Computed values

Q: What does PBEsol give for copper at the cobalt position (next to 8 Co and 4 Nb) in TaNbCo5Ni intermetallic [P4/mmm] (1 in 20)?
A: The substitution energy E_sub is 0.44 eV.

Q: What does HSE06 give for Ag substituting for Mg in BaMgCu2 [R-3m] (1 in 8)?
A: The substitution energy E_sub is -0.06 eV.